Simulation summary

Zr at the Σ3 (112)[1-10] symmetric tilt grain boundary of bcc Mo, most stable site, one solute atom per 0.73 nm² / DFT-r2SCAN / r$_{min}$(Zr–Mo) measured from the solute: 2.79 Å / atoms-in-molecules (AIM) charge of the Zr solute atom: 1.23 e / V$_{Voronoi}$ of the Zr solute: 17.1 Å³